Calculated properties

beta-BaZn2As2 (I4/mmm)
functional: HSEsol
magnetic moment: 0.0 Bohr magnetons per atom